Calculated properties

Ti3B4 [Immm] by r²SCAN => compliances at 0 K (S11) 1.76 1/TPa, compliances at 0 K (S22) 2.57 1/TPa, compliances at 0 K (S33) 2.06 1/TPa, compliances at 0 K (S12) -0.36 1/TPa, compliances at 0 K (S13) -0.09 1/TPa, compliances at 0 K (S23) -0.52 1/TPa